First-principles data

crystal, system, functional, remark, "binding energy of the Co 2p3/2 photoemission line (zero at the Fermi level, calibrated using one measured line) [eV]"
clean Co(0001) surface, "surface Co atom (bonded to 9 Co, and to S of the adsorbate; 0.1 Å above the adsorbate-free surface's top heavy atom; one of 2 alike) beside intact adsorbed PhSH, θ = 1.19 nm⁻²", PBEsol ΔSCF on r2SCAN+rVV10 geometries, "its lab check passed, but had no case like this; its calibration, in a metal, may not carry over; at best metastable, as a reacted form is lower; about the mean of a spin-split line", 778.22